Simulation summary

4H-silicon carbide, B–Cl defect pair (B_Si–Cl_C), lowest-energy structure taken separately for each charge by hybrid DFT (HSE06) (remark: not checked against measurements) -> algebraically smallest eigenvalue of Pij, the elastic dipole tensor, in the +1 charge state with EF at the valence-band edge (positive if the crystal expands) -0.3 eV, elastic dipole tensor, middle principal component, q = +1, EF at VBM, positive if the defect expands the lattice 6.3 eV, P_max(q = +1, EF = E_VBM), largest eigenvalue of the elastic dipole tensor (positive = expansion) 12.5 eV